First-principles data

- Zr3PtS4Se2Te2 (space group P1): BEEF-vdW energy of formation -1.08 eV/atom
- Ti₂CaSrO₆ (space group Pmc2₁): hybrid DFT (HSE06) energy of formation -3.27 eV/atom
- InVO2 (space group R-3m), +3% shear strain between [0001] and [1-100]: DFT (r2SCAN) lowest optical phonon at the zone centre (negative if imaginary) 61.03 cm⁻¹
- wurtzite-derived Mg₂SbN₃: DFT (r2SCAN) shear modulus (Hill average) 65.07 GPa, Young's modulus (Hill average) 166.8 GPa, Poisson's ratio (Hill average) 0.282, longitudinal speed of sound in a polycrystal 7.010 km/s, transverse speed of sound in a polycrystal 3.864 km/s